Computed values

Formula & System & Functional & Remark & min(a$_{pc}$, b$_{pc}$, c$_{pc}$) [Å] & Middle pseudocubic lattice parameter [Å] & Longest pseudocubic axis [Å] \\
\hline
monoclinic Hf$_{0.5}$Zr$_{0.5}$O$_2$ (P21/c) alloyed with Ti at 6.25% of the metal sites & clamped to the polar phase's (111) plane at -1% biaxial strain, in its own lowest orientation, one quasi-random Hf15Zr15Ti2O64 cell & DFT-LDA & not checked against measurements; the monoclinic phase is strongly distorted & 4.996 & 5.108 & 5.307 \\